Simulation summary

compound  space group  theory  result
LiRb2SbCl6  Fm-3m, No. 225  r2SCAN+rVV10  calculated smallest direct gap 3.66 eV
V<sub>3</sub>LuSm<sub>2</sub>O<sub>12</sub>  I4<sub>1</sub>/a, No. 88  r2SCAN  E<sub>form</sub> -3.25 eV/atom